Simulation summary

non-crystalline InGaZnO₄ formed by cooling at 3 kelvin per picosecond, Zn atom (bonded to 4 O at 1.91 to 2.04 Å), defect-free, quenched sample 2 by LAK on r²SCAN geometries (remark: such values missed their lab check; a learned potential made the glass) => nuclear quadrupole coupling constant C_Q of ⁶⁷Zn 18.9 MHz